formula  system  functional  remark  stable charge with the Fermi level at the VBM of In0.5Ga0.5As [e]  stable charge with the Fermi level at the CBM of In0.5Ga0.5As [e]
interstitial H atom near the interface of Al2O3 with In0.5Ga0.5As(110)  0.1 Å into the In0.5Ga0.5As from interface 2, the lower (110) face of In0.5Ga0.5As against Al2O3, bonded to 1 As at charge +1, bonded to 1 Ga at charge -1  TASK  one site in one model; shallow levels aren't counted; its depth differs with its charge  1  -1